| Compound | Symmetry | System | Theory | Remark | Result |
|---|---|---|---|---|---|
| Tl2SiO3 | Cmc21, no. 36 | - | r²SCAN | - | atomic volume 18.0 Å³/atom |
| Ag4CaLi2 | I4/mmm, no. 139 | - | phonons alone in r²SCAN, at 300 K | - | electron mean free path at 300 K 16.7 nm |
| SnSc2Se6 | P-31m, no. 162 | - | r²SCAN+rVV10, for the best-conducting or the mean polarisation | above a zero of ε1 at 1.34 eV that is too damped to count | lowest plasmon resonance energy (max-conductivity or avg. polarization) 7.88 eV |
| Hf4CN3 | Pm-3m | - | r²SCAN | - | net spin moment 0.00 μB per atom |
| CaHfB2O6 | R-3, no. 148 | (01-12) slab | r²SCAN | - | ionization potential 7.80 eV |
| Tc8GeSi | Amm2 | - | r²SCAN | - | atomic volume 14.0 Å³/atom |
| Al6WO12 | R-3 | (0001) surface | r²SCAN | - | ionization potential 5.25 eV |
| cadmium titanium oxide (CdTiO3) | Pnma, no. 62 | - | r²SCANh, of the electrons alone, at long wavelengths | - | refractive index anisotropy (Δn) 0.018; refraction index 2.433 |
| Zr8C3N4 | C2/m, no. 12 | - | Meep, on r²SCAN | - | ER of the wire-grid polarizer (WGP) at 365 nm 17.8 dB; pass-axis transmittance of the wire grid at 365 nm 66 % |
| Os6Sc6Ge3SiB2 | P-6, no. 174 | (10-12) slab | r²SCAN | - | surface energy per unit area 2.21 J/m² |
| NaGe3O | R-3m, no. 166 | - | r²SCAN+rVV10 | - | heat of formation -0.78 eV per atom |
| Sn2CuCoHf2 | Pmn21, no. 31 | - | r²SCAN | - | heat of formation -0.29 eV per atom |
| Pd2MoO4 | C2/c | - | r²SCAN | - | shear modulus of elasticity 41 GPa; Young's modulus of elasticity 109 GPa |
| Fe2CoNi3Pt3 | C2 | (001) surface | r²SCAN | - | work function Φ 5.11 eV |
| In2MgI4 | P42/mbc, no. 135 | - | HSE06 | - | calculated minimum direct energy gap 2.70 eV |
| Mo2Bi6TeO18 | P1, no. 1 | - | r²SCAN | - | atomic volume 13.7 Å³/atom |